DFT results

According to r2SCAN+rVV10, VSnS2Se2 in P-3m1 has a frequency of the lowest Γ-point optical mode (negative values denote imaginary frequencies) of 19.84 cm-1. At the HSE06 level, ordered CdS0.5Se0.5 in I41/amd (ε_biax = +1.5% in the (001) plane) shows a cell volume per atom of 22.0 Å3/atom. According to HSE06, Ti2Ag in I4/mmm (uniaxially strained by -1.5% along [001], zero transverse strain) (remark: without LO-TO splitting) has a highest phonon wavenumber at q = 0 (without LO–TO splitting) of 318 cm-1. According to r2SCAN, La2Se in Cmc21 has a D(E) averaged from about 0.4 eV below to about 0.4 eV above EF of 1.310 states/eV per atom. According to GW (G0W0 from r2SCAN), MgCdTeS in Pm has a calculated minimum direct band gap of 2.253 eV. According to TM, TiRu3 in Pm-3m has a cell volume per atom of 14.0 Å3/atom. At the PBEsol level, YSc2InN4 in P4/mmm (ε_biax = +1% in the (001) plane) shows a frequency of the lowest Γ-point optical mode (negative values denote imaginary frequencies) of -80.07 cm-1. At the SevenNet-l3i5 (machine-learned potential) level, FeGaGe in F-43m shows a bulk modulus K of 74 GPa. At the GW (G0W0 from PBE) level, tetrarooseveltite (bismuth orthoarsenate) shows a calculated band gap of 4.22 eV. According to PBEsol, ordered In0.375Al0.625P0.75Sb0.25 in R3m has a frequency of the lowest Γ-point optical mode (negative values denote imaginary frequencies) of 23.91 cm-1. At the LDA+U level, SrVF6 in R-3m shows a total magnetic moment per atom of 0.12 μ_B/atom. According to LAK, Hf4PdCu in P4/mmm has a formation enthalpy of -0.28 eV per atom.